Computed values

GGA-PBEsol gives HfV2WN2 in P4mm, No. 99 a N(E) within ~0.4 eV of E_F of 0.543 states/eV per atom.